Computed values

| Formula | Symmetry | Method | Remark | Mean electron effective mass [electron masses] |
|---|---|---|---|---|
| BaGe₃O₄ | No. 190 | r²SCAN+rVV10 | - | 0.53 |
| C₁₀H₁₄O₄Pt | No. 2 | rVV10 | doubtful | 2.78 |